Calculated properties

- monoclinic (P21/c) Hf0.75Zr0.25O2 with uncompensated vacancies on 1.56% of the O sites, stress-free, one quasi-random Hf24Zr8O63 cell: PBEsol (remark: not checked against measurements) total energy relative to the ferroelectric orthorhombic phase (Pca21) -52.1 meV per formula unit
- antipolar orthorhombic (Pbca) Hf0.5Zr0.5O2 with Zn on 3.12% of the cation sites and compensating vacancies on 1.56% of the O sites, stress-free, one quasi-random Zr16Hf15ZnO63 cell: r2SCAN+rVV10 (remark: not checked against measurements) total energy relative to the ferroelectric orthorhombic phase (Pca21) -12.2 meV per formula unit